{"compound": "a-InGaZnO4 cooled at a rate of 3 × 10¹² K/s", "system": "O atom (bonded to 3 Ga; 2.21 Å from the defect) at an O vacancy holding one H (charge -1; as H on metal; the missing O was bonded to 1 In, 1 Ga and 2 Zn; nearest metals Ga at 1.2 Å, Ga at 1.7 Å, Ga at 2.8 Å, Zn at 3.0 Å and In at 3.3 Å)", "method": "DFT-r2SCAN", "remark": "not checked against measurements; a learned potential made the glass; it may ionize in a larger cell; metals trap two of the electrons, and in HSE06 such forms are almost never as stable as charge +1; without the cell's charged background, about 0.2 eV higher per unit of positive charge; with the core hole its sign may differ", "initial-state O 1s binding-energy shift (relative to its element's mean in the defect-free film) [eV]": 0.11, "initial-state O 1s binding-energy shift (relative to the same atom without the defect) [eV]": -0.02}